DFT results

## (0001) surface of β-Si3N4 covered by 6.0 NH2 and 6.0 NH per nm², reaction N-H* + Ni(iPr-amd)2 → N-Ni(iPr-amd)* + HiPr-amd (first ligand exchange; iPr-amd = N,N'-diisopropylacetamidinato), cell cross-section 1.50 nm² parallel to the surface
r²SCAN+rVV10 results
QTAIM (Bader) charge of the reacting H atom at the transition state: 0.52 e
QTAIM (Bader) charge of the reacting Ni atom at the transition state: 1.17 e